| compound | symmetry | system | theory | remark | result |
|---|---|---|---|---|---|
| CrSb₃S₈ | #166 | - | HSE06 | - | magnetic moment 0.16 μB per atom |
| TiPt₉Pd₂ | #123 | Va_Pd[0], pure-element reservoirs, 24-atom supercell | BEEF-vdW | doubtful: it includes the strain energy of another functional's geometry | formation energy 0.51 eV |
| Sc₂InN₃(001) | #63 | 6.8 Å thick layer | HSEsol | - | computed band gap 2.51 eV |
| Pt₂BiTe₃ | #164 | Sb_Bi, 1 out of 6 | GGA-PBEsol | - | substitution energy -0.14 eV |
| InAl₂As₃(100) | #31 | 8.2 Å thick layer | HSE06 | - | surface energy 0.68 J/m² |
| BaSi4O9 | P-6c2 | W substituting for Si (4-fold site), 1 in 8 | r²SCAN | - | computed widest gap near the Fermi level 2.487 eV; computed gap between filled and empty levels 1.352 eV |
| Li₂TlBiCl₆ | #148 | Tlᵢ[0], 30 atoms per supercell | HSE06 | - | largest shift of a host atom 0.586 Å |
| Mg₂InAl₃O₈ | #12 | Va_Al[0] (6-fold site), 28 atoms per supercell | vdW-DF-cx | - | net spin moment of the cell 3 μB; largest spin moment on one atom 0.579 μB |
| VCrMnSi | F-43m | (110) surface, 6.0 Å film | r²SCAN | doubtful | density of states within about 0.2 eV of the Fermi level 0.573 states/eV per atom; spin polarisation near the Fermi level -29.45 %; largest spin moment on one atom 3.051 μB |
| Ta₃NbV(100) | #12 | 19.8 Å thick layer | r2SCAN+SOC | - | work function 3.69 eV |
| CaPtGa₂(010) | #63 | 10.1 Å thick layer | r²SCAN | - | work function 2.74 eV |
| Na₃ScF₆(001) | #14 | 16.2 Å thick layer | HISS | - | computed band gap 9.26 eV |
| In₃Sn(111) | #221 | 13.6 Å thick layer | LDA (VWN) | doubtful | density of states within about 0.2 eV of the Fermi level 0.552 states/eV per atom |
| BaCuSn | #129 | - | LDA | - | density of states within about 0.2 eV of the Fermi level 0.616 states/eV per atom |
| PtGe₂ | - | (110)-cut slab, ~11 Å thick, outermost Pt replaced by Ir | rev-vdW-DF2 | - | density of states within about 0.2 eV of the Fermi level 0.458 states/eV per atom |
| Zn₇Ga₃ | #2 | Ga_Zn[0] (site 3 of 4), 30-site supercell, μ_Zn at the Zn-rich limit | r2SCAN+SOC | doubtful: it includes the strain energy of another functional's geometry | formation energy -0.03 eV |
| Cu₂GaAsSe₄ | #121 | - | HSE06 | - | computed band gap 0.48 eV |
| Hf3Cu4Si4 | Immm | - | GGA-PBEsol | - | volume 14.3 Å³ per atom |
| Y5RuCu4 | P4/mmm | (110) surface, 9.6 Å film | GGA-PBEsol | - | surface energy 1.26 J/m² |
| Mg₂AuAg(110) | #225 | 18.5 Å thick layer | HISS | - | density of states within about 0.2 eV of the Fermi level 0.262 states/eV per atom |
| Ga₃AlAs₄ | #4 | Gaᵢ[0], pure-element reservoirs, 64-atom supercell | r2SCAN-L | doubtful: it includes the strain energy of another functional's geometry | formation energy 2.52 eV |
| Fe2O3 | R-3c | F substituting for O, 16.7% F | HSE06 | - | largest spin moment on one atom 4.089 μB |
| Cs₂PdH₄ | #139 | - | AM05 | - | shear modulus (Hill average) 4.81 GPa; Young's modulus (Hill average) 12.58 GPa; elastic constant C11 15.10 GPa; elastic constant C12 8.20 GPa; elastic constant C13 7.39 GPa; elastic constant C33 22.79 GPa |
| O3-NiO₂ | - | two-dimensional crystal, 4-layer-thick film | TASK | - | ionization energy 8.47 eV |
| Zr₂GaN | #160 | Va_Ga[0], 28 atoms per supercell | r²SCAN | - | mean outward shift of the defect site's first shell of neighbours 0.017 Å; largest shift of a host atom 0.112 Å |
| Ir₄CoAl₅ | #123 | Cu_Co, 1 out of 4 | PBEsol+DMFT | - | largest lasting moment of a d shell in the paramagnet 0.384 μB; largest instantaneous moment of a d shell 1.379 μB |
| La₃Rh₂ | #148 | Va_La[0] (14-fold site), 30-site supercell, μ_Rh at the Rh-rich limit | PET-OMat-S (machine-learned potential) | - | formation energy -0.25 eV |
| AgCNS | #58 | Hg_Ag, 1 out of 8 | LDA | doubtful: the moment doesn't fit the electron count, so bands are partly filled on this k-mesh | net spin moment of the cell 0.568 μB; largest spin moment on one atom 0.225 μB |
| MgGa2 | I4/mmm | - | PBEsol+D3(BJ) | - | computed band gap 0.00 eV |
| Mg₂Ga₂Al₃ | #12 | Si_Ga, 1 out of 8 | LDA | - | density of states within about 0.4 eV of the Fermi level 0.301 states/eV per atom |
| SnClBr | Pnma | neutral Cl interstitial, 24-atom cell | optB86b-vdW | doubtful | net spin moment of the cell 0.333 μB; largest spin moment on one atom 0.082 μB |
| TiVO₄(010) | #44 | 5.6 Å thick layer | r²SCAN | - | largest spin moment on one atom 0.844 μB |